Q: What does r²SCAN give for beta-TlNO$_{3}$?
A: The electron DOS effective mass is 5.4 m_e, the conduction band effective density of states N$_{c}$ at 300 K is 3.1e+20 per cm³, the energy separation between the two lowest conduction bands is 0.00 eV, the m$_{h}$* is 17 m_e, the density of states effective mass of holes is 17 m_e and the effective DOS N$_{v}$ (T = 300 K) is 1.7e+21 per cm³.

Q: What does r²SCAN give for Mg2AlB6 in Pbam?
A: The shear modulus is 130 GPa, the tensile modulus is 311 GPa, the lateral contraction ratio ν is 0.19, the calculated density is 2.78 g cm⁻³, the B is 165 GPa and the universal anisotropic index is 1.9.

Task: estimate the r²SCAN result for CaMgAl in Imma.
Answer: absorption cross section per unit volume of a small sphere in water from 400 to 700 nm 23 μm²/μm³ and absorption cross section per unit volume of a small sphere in water from 700 to 1350 nm 4.5 μm²/μm³

Task: estimate the r²SCAN result for trigonal As1 B1 O5 Pb1 in P3$_{1}$.
Answer: B$_{0}$ 91 GPa

Q: What does r2SCAN+rVV10 give for monoclinic As4 Sn3 in C2/m?
A: The average imaginary part of the interband relative permittivity (800–2500 nm) is 24.

Task: estimate the r²SCAN result for hexagonal Ca1 Ge1 Sr1 in P-62m.
Answer: C11 67.7 GPa, C12 23.1 GPa, C13 18.7 GPa, C33 70.3 GPa and C44 31.2 GPa

Q: What does r²SCAN give for monoclinic K3 Nb1 O3 S1 in P2$_{1}$/m?
A: The calculated electronic band gap is 4.0 eV.

Task: estimate the r2SCAN+rVV10 result for triclinic C$_{11}$H$_{9}$N$_{3}$O in P-1.
Answer: E_above_hull 221 meV per atom, cohesive energy per atom 5.20 eV/atom and calculated density 1.51 g cm⁻³

Task: estimate the r²SCAN result for orthorhombic Al6 Au2 Pd1 in Immm.
Answer: real part of the dielectric constant at a wavelength of 633 nm -10 and imaginary part of the dielectric function at 633 nm 2.3

Q: What does r²SCAN give for tetragonal Au6 Ge1 Mn1 in I4/mmm?
A: The magnetic polarization J is 0.36 T and the spin polarization ratio at the Fermi level is -13 %.

Task: estimate the r²SCAN result for cubic Hf1 Pd2 Sc1 in Fm-3m.
Answer: partial DOS of Sc 3d states at E$_{F}$ per eV and Sc atom 0.88, partial DOS of Hf 5d states at E$_{F}$ per eV and Hf atom 1.18 and partial DOS of Pd 4d states at E$_{F}$ per eV and Pd atom 0.27

Task: estimate the r2SCAN+U shifted to the HSE06 gap result for triclinic Mg1 Ni1 O7 P2 in P-1.
Answer: direct absorption edge (α = 1 μm⁻¹) 5.46 eV, calculated E$_{onset}$ − E$_{g}$ 0.34 eV, direct absorption edge (α = 10 μm⁻¹) 6.63 eV, 589 nm absorption coefficient due to k-conserving transitions 0.00 per μm and photovoltaic efficiency limit of a 0.5 μm film from direct optical transitions 0.0 %

Q: What does r2SCAN with spin–orbit coupling give for tetragonal Co2 Pd1 Ti3 in P4/mmm?
A: The local orbital moment on Co for spin quantisation along the c axis is 0.040 Bohr magnetons and the cobalt orbital moment m$_{orb}$ for S ∥ a is 0.039 Bohr magnetons.

Task: estimate the r2SCAN+rVV10 result for tin-119 Mössbauer spectra of monoclinic As3 Ca2 Sn2 in C2/m.
Answer: δ(Sn) relative to CaSnO$_{3}$ or SnO$_{2}$ 2.23 mm/s, QS(Sn) 0.54 mm/s, V$_{zz}$ at the Sn nucleus -6.55 ×10²¹ V/m² and η of the EFG at Sn 0.04

Task: estimate the r²SCAN result for iridium-193 Mössbauer spectra of monoclinic Al8 Ge1 Ir2 in C2/m.
Answer: isomer shift (IS) at the Ir site relative to Ir metal 0.49 mm/s

Task: estimate the r²SCAN result for tetragonal Ca6 In1 Mg1 in I4/mmm.
Answer: absolute value of eQV_zz/h at the indium nucleus 48.9 MHz and maximum indium nuclear quadrupole resonance (NQR) frequency 8.16 MHz